Simulation summary

- cubic BeSe [F4̄3m], pure shear stress on the (111) plane in the [112̄] direction: DFT (r2SCAN) true shear stress (at 42% shear strain) 9.56 GPa, true shear stress (at 43.8% shear strain) 9.63 GPa, true shear stress (at 44.6% shear strain) 9.56 GPa
- TaAl3 [I4/mmm], D022 structure, in shear on (001) along [110], other stresses relaxed: DFT (r2SCAN) true shear stress (at 1.4% shear strain) 1.64 GPa, true shear stress (at 3.5% shear strain) 4.08 GPa, true shear stress (at 7% shear strain) 7.99 GPa, true shear stress (at 10.5% shear strain) 11.6 GPa, true shear stress (at 14% shear strain) 14.7 GPa, true shear stress (at 17.5% shear strain) 16.8 GPa
- cubic ZrC [Fm3̄m], pure shear stress on the (001) plane in the [110] direction: DFT-PBEsol true shear stress (at 1.4% shear strain) 2.15 GPa, true shear stress (at 3.5% shear strain) 5.37 GPa, true shear stress (at 7% shear strain) 10.7 GPa, true shear stress (at 10.5% shear strain) 15.6 GPa, true shear stress (at 14% shear strain) 19.9 GPa, true shear stress (at 17.5% shear strain) 23.4 GPa
- cubic Ru [Fm3̄m], relaxed (111)[112̄] shear, constant hydrostatic P = 8 GPa, stress and strain measured from the pressurized state: DFT-PBEsol (remark: past the first instability in r2SCAN) true shear stress (at 10.5% shear strain) 17.1 GPa, true shear stress (at 14% shear strain) 21.7 GPa, true shear stress (at 17.5% shear strain) 24.8 GPa, true shear stress (at 21% shear strain) 26.1 GPa, true shear stress (at 24.5% shear strain) 25.2 GPa
- tetragonal TiO₂ [I4₁/amd], anatase, [100] shear on (011) under otherwise stress-free conditions: RPBE true shear stress (at 1.4% shear strain) 0.81 GPa, true shear stress (at 3.5% shear strain) 2.02 GPa, true shear stress (at 7% shear strain) 4.03 GPa, true shear stress (at 10.5% shear strain) 6.03 GPa, true shear stress (at 14% shear strain) 7.88 GPa, true shear stress (at 15.8% shear strain) 8.72 GPa
- hexagonal MoP [P6̄m2], WC-type, (0001)[21̄1̄0] shear, other stress components relaxed: DFT-PBEsol true shear stress (at 1.4% shear strain) 2.57 GPa, true shear stress (at 3.5% shear strain) 6.36 GPa, true shear stress (at 7% shear strain) 12.3 GPa, true shear stress (at 10.5% shear strain) 17.6 GPa, true shear stress (at 14% shear strain) 21.9 GPa, true shear stress (at 17.5% shear strain) 25.2 GPa
- monoclinic Ni₃Sn₄ [C2/m], Ni3Sn4-type structure, axes b < c < a, β = 105°, in shear on (001) along [010], other stresses relaxed: DFT (r2SCAN) true shear stress (at 17% shear strain) 9.11 GPa, true shear stress (at 17.5% shear strain) 9.04 GPa, true shear stress (at 17.9% shear strain) 8.80 GPa, true shear stress (at 18.4% shear strain) 5.57 GPa, true shear stress (at 19.2% shear strain) 3.67 GPa, true shear stress (at 21% shear strain) 2.67 GPa
- GaAs [F-43m], ordered alloy with Mn on 1 of 8 Ga sites, neutral Ga7MnAs8 cell of symmetry F-43m, in shear on (111) along [11-2], other stresses relaxed: RPBE true shear stress (at 21% shear strain) 3.82 GPa, true shear stress (at 24.5% shear strain) 4.18 GPa, true shear stress (at 28% shear strain) 4.42 GPa, true shear stress (at 31.5% shear strain) 4.56 GPa, true shear stress (at 35% shear strain) 4.54 GPa, true shear stress (at 38.5% shear strain) 3.89 GPa
- hexagonal Be [P6₃/mmc], pure shear stress on the (101̄0) plane in the [1̄21̄0] direction: RPBE true shear stress (at 15.7% shear strain) 13.9 GPa, true shear stress (at 17.5% shear strain) 13.6 GPa, true shear stress (at 21% shear strain) 9.00 GPa